DFT results

trigonal Cd4HgZn3Se8 (space group P3m1, trigonal), neutral cadmium-site vacancy (V_Cd) (site 4 of 4), 48-atom cell by HSE06 -> calculated highest occupied to lowest unoccupied eigenvalue gap 0.000 eV
monoclinic In7FeSe8 (space group Pm, monoclinic), middle pair by HSE06+D3(BJ) (remark: doubtful: the moment doesn't fit the electron count, so bands are partly filled on this k-mesh) -> calculated highest occupied to lowest unoccupied eigenvalue gap 0.000 eV, total spin magnetic moment of the cell 9 μ_B, maximum local spin moment 3.677 μ_B, calculated widest band gap in the vicinity of the Fermi level 0.400 eV
trigonal ordered Sn0.375Ge0.25Si0.375 (space group P3m1, trigonal), neutral germanium-site vacancy (V_Ge) (next to 4 Si), 32-atom cell by HSE06 -> calculated highest occupied to lowest unoccupied eigenvalue gap 0.000 eV
orthorhombic Mg7PdC4 (space group Amm2, orthorhombic), middle pair by HSE06 -> calculated highest occupied to lowest unoccupied eigenvalue gap 0.000 eV
trigonal Te (space group P3121, trigonal), substitutional indium (In_Te), 1 in 27 by HSE06 -> calculated highest occupied to lowest unoccupied eigenvalue gap 0.000 eV
triclinic Zn2Si33C35 (space group P1, triclinic), close pair by HSE06 (remark: doubtful: the run may have ended in a false, metastable or unconverged electronic or spin state) -> calculated highest occupied to lowest unoccupied eigenvalue gap 0.000 eV
AgIn3P2Te2 (space group P-4m2), Ge substituting for P, 1 in 8 by LDA -> calculated highest occupied to lowest unoccupied eigenvalue gap 0.000 eV
orthorhombic ordered Cd0.375Zn0.625Te (space group Pmm2, orthorhombic), bismuth substitutional on tellurium (Bi_Te) (site 5 of 6), 1 in 16 by HSE06 -> calculated highest occupied to lowest unoccupied eigenvalue gap 0.000 eV
monoclinic Ga5AlN4As2 (space group Cm, monoclinic), antimony substitutional on nitrogen (Sb_N) (site 2 of 4), 1 in 12 by r²SCANh+SOC -> calculated highest occupied to lowest unoccupied eigenvalue gap 0.000 eV
orthorhombic CaAl2Te4 (space group Cccm, orthorhombic), bismuth substitutional on tellurium (Bi_Te) (site 2 of 2), 1 in 16 by HSE06 -> calculated highest occupied to lowest unoccupied eigenvalue gap 0.761 eV, total spin magnetic moment of the cell 1 μ_B, maximum local spin moment 0.343 μ_B
Cu2HgSiSe2Te2 (space group C2), Sb substituting for Te, 1 in 8 by r²SCAN+D4+SOC -> calculated highest occupied to lowest unoccupied eigenvalue gap 0.000 eV
triclinic Ag4Cd2Sn2Te7Se (space group P1, triclinic), close pair by GAM -> calculated highest occupied to lowest unoccupied eigenvalue gap 0.022 eV
orthorhombic V2O5 (space group Fdd2, orthorhombic), nitrogen substitutional on oxygen (N_O) (site 1 of 3), 3.33% N by GGA-PBEsol -> calculated highest occupied to lowest unoccupied eigenvalue gap 0.659 eV
HfTi2O6 (space group Cm), neutral Ti vacancy (site 2 of 2), 36-atom cell by DD-RSH-CAM -> calculated highest occupied to lowest unoccupied eigenvalue gap 3.128 eV, total spin magnetic moment of the cell 4 μ_B, maximum local spin moment 0.849 μ_B
GaSb, neutral argon interstitial (Ar_i), 32-atom cell by WC -> calculated highest occupied to lowest unoccupied eigenvalue gap 0.000 eV
rhombohedral As4Se3 (space group R-3m, rhombohedral), tellurium substitutional on arsenic (Te_As) (3-fold site), 1 in 16 by rVV10 -> calculated highest occupied to lowest unoccupied eigenvalue gap 0.000 eV
enargite-type Cu3PS4, iodine substitutional on sulfur (I_S) (site 2 of 3), 1 in 16 by TASK -> calculated highest occupied to lowest unoccupied eigenvalue gap 0.367 eV
monoclinic Sn4Ge2S3Te3 (space group Pm, monoclinic), neutral antisite tin on the tellurium sublattice (Sn_Te) (next to 6 Sn), 24-atom cell by r²SCAN+SOC -> calculated highest occupied to lowest unoccupied eigenvalue gap 0.000 eV
tetragonal Mg2AgAlTe4 (space group I-42m, tetragonal), titanium substitutional on aluminum (Ti_Al), 1 in 5 by DD-PBE0 -> calculated highest occupied to lowest unoccupied eigenvalue gap 2.052 eV, total spin magnetic moment of the cell 1 μ_B, maximum local spin moment 0.924 μ_B
triclinic HPb2PF10 (space group P-1, triclinic), oxygen substitutional on fluorine (O_F) (site 3 of 5), 5% O by GW (G0W0@r²SCAN) -> calculated highest occupied to lowest unoccupied eigenvalue gap 4.476 eV
InBiTe (space group Pnma), Sb substituting for Te, 12.5% Sb by B3PW91 -> calculated highest occupied to lowest unoccupied eigenvalue gap 0.000 eV
orthorhombic ScPdP (space group Pnma, orthorhombic) by r²SCAN+rVV10 -> calculated highest occupied to lowest unoccupied eigenvalue gap 0.000 eV
rhombohedral ordered CdS0.75Te0.25 (space group R3m, rhombohedral), arsenic substitutional on sulfur (As_S) (site 2 of 3), 1 in 12 by HSE06 -> calculated highest occupied to lowest unoccupied eigenvalue gap 0.000 eV
monoclinic In4Al2NP5 (space group Pm, monoclinic), germanium substitutional on phosphorus (Ge_P) (site 4 of 5), 1 in 10 by r²SCAN+D3(BJ)-ATM (remark: doubtful: the moment doesn't fit the electron count, so bands are partly filled on this k-mesh) -> calculated highest occupied to lowest unoccupied eigenvalue gap 0.000 eV